Pca2₁ ZrO₂ with 12.5% Ce on the cation sites, Zr₂₈Ce₄O₆₄ SQS (one configuration), (111) film, in-plane strain 0% biaxial, single domain, long axis labelled 1, polarization axis labelled 3 with its sense taken from the fluorite parent; r2SCAN+rVV10; clamped-ion e33 0.65 C/m²; internal-strain term of e33 -2.40 C/m²; elastic stiffness coefficient C33, clamped-ion contribution 411 GPa
polar o-Hf₀.₅Zr₀.₅O₂ with 6.25% of the cations replaced by Dy and 1.56% of the O sites left vacant as compensation, no applied stress, random alloy modelled by one Hf₁₅Zr₁₅Dy₂O₆₃ SQS, single-domain, axis convention: 1 the longest axis, 3 parallel to P on the fluorite-referenced branch; r2SCAN+rVV10; clamped-ion e33 0.60 C/m²; internal-strain term of e33 -2.06 C/m²; elastic stiffness coefficient C33, clamped-ion contribution 429 GPa
Pca2₁ Hf₀.₅Zr₀.₅O₂ with 3.12% Ti on the cation sites, no applied stress, random alloy modelled by one Zr₁₆Hf₁₅TiO₆₄ SQS, single-domain, axis convention: 1 the longest axis, 3 parallel to P on the fluorite-referenced branch; r2SCAN+rVV10; clamped-ion e33 0.65 C/m²; internal-strain term of e33 -2.30 C/m²; elastic stiffness coefficient C33, clamped-ion contribution 439 GPa
wurtzite-type GaN with lithium substituted on 2.08% and silicon on 4.17% of the cation sites, zero external stress, random alloy modelled by one Ga₄₅Si₂LiN₄₈ SQS, no domain walls; r2SCAN+rVV10; clamped-ion e33 -0.84 C/m²; internal-strain term of e33 1.64 C/m²; elastic stiffness coefficient C33, clamped-ion contribution 468 GPa